Relaxed structures from a DFT study of the aqueous oxidation of the Si-B bond of SiH2(OH)-BH3⁻ (a cluster model of boron-doped silicon) by ClO⁻; 3 further explicit waters, one-step oxidation

They can include metastable forms and fragments. Learned potentials proposed many of the starting structures.

The reactants' complex (1 B, 1 Cl, 12 H, 5 O and 1 Si atoms, charge -2, singlet), relaxed in B3LYP-D4 in a continuum of water:
20
pbc="F F F"
O 0.298 0.165 -0.822
Si 1.836 0.245 -0.113
B 1.929 0.954 1.751
O -1.828 -0.421 0.62
Cl -1.503 -1.826 1.522
O -0.413 -0.967 -3.139
O -1.303 1.732 2.131
O -2.904 -1.205 -1.74
H -0.478 -0.066 -0.224
H 2.603 1.034 -1.141
H 2.428 -1.136 -0.275
H 1.43 2.088 1.796
H 1.337 0.194 2.525
H 3.125 1.023 2.065
H 0.031 -1.826 -3.195
H -0.07 -0.555 -2.299
H -1.527 0.921 1.597
H -0.328 1.757 2.113
H -2.55 -0.928 -0.854
H -2.113 -1.182 -2.318

The products' complex (1 B, 1 Cl, 12 H, 5 O and 1 Si atoms, charge -2, singlet), relaxed in B3LYP-D4 in a continuum of water:
20
pbc="F F F"
O 1.039 0.948 -1.884
Si -0.133 1.746 -1.037
B 0.912 1.486 1.54
O -0.217 1.339 0.534
Cl 0.873 -2.133 -2.126
O -2.213 -1.8 -1.362
O 1.014 -1.946 1.039
O -1.614 -0.889 1.217
H 0.975 -0.036 -1.969
H 0.217 3.178 -1.206
H -1.467 1.456 -1.618
H 1.512 2.562 1.369
H 0.442 1.439 2.685
H 1.748 0.567 1.407
H -1.291 -1.934 -1.671
H -2.094 -1.465 -0.443
H 1.011 -2.032 0.058
H 1.31 -1.026 1.198
H -1.217 -0.011 0.986
H -0.811 -1.449 1.283
